{"formula": "AlTi4Se8", "sg": "No. 216", "xc": "r²SCAN", "magnetic moment [μB per atom]": 0.00}
{"formula": "Cu2CdSnTe2Se2", "sg": "No. 5", "case": "temperature: 300", "xc": "r²SCAN", "share of the heat-carrying phonons' scattering that is by four-phonon collisions at 300 K by the Boltzmann equation in r2SCAN [%]": 15.3, "free path beyond which half of the heat is carried at 300 K by the Boltzmann equation in r2SCAN [nm]": 120.4}